DFT-r2SCAN predicts that Li$_{2}$NiBr$_{5}$ (No. 8) has a net magnetic moment of 0.00 μB/atom.
DFT-PBEsol predicts that H4Pb2CuO4Br2 (P4mm) has a volume of 15.3 Å³/atom.